- O interstitial near the amorphous SiO<sub>2</sub>/amorphous InGaZnO<sub>4</sub> interface, 6.2 Å into the amorphous InGaZnO4 from interface 2, bonded to 1 In + 1 O + 1 Zn at charge +2, bonded to 2 Ga + 1 In + 1 Zn at charge -2: DFT-HSE06 (remark: one site in one model; the glass itself may hold the carrier; includes a wider rearrangement of the stack; the defect moves or rebonds away from this site; not converged with the cell's size; its depth differs with its charge; this method missed its lab check) transition level above valence band of amorphous InGaZnO4 (0/-2) 1.94 eV, transition level below conduction band of amorphous InGaZnO4 (0/-2) 0.68 eV, transition level above valence band of amorphous SiO2 (0/-2) 3.12 eV, transition level below conduction band of amorphous SiO2 (0/-2) 4.35 eV